Simulation summary

| Formula | System | Method | Remark | ⁷¹Ga NMR quadrupolar coupling parameter C_Q [MHz] | Asymmetry parameter of the nuclear quadrupole interaction |
|---|---|---|---|---|---|
| a-InGaZnO4 obtained at a quenching rate of 270 K ps⁻¹ | Ga atom (neighbours O at 1.78, 1.86 and 1.90 Å; H at 1.60 Å; nearest metal Zn at 3.02 Å; 1.6 Å from the defect) at an O vacancy holding one H (charge +1; as H on metal; the missing O was bonded to 2 In and 2 Ga; nearest metals Ga at 1.9 Å, In at 2.2 Å, Ga at 2.6 Å, In at 2.8 Å and In at 3.5 Å) | LAK on r2SCAN geometries | such values missed their lab check; a learned potential made the glass | -25.1 | 0.54 |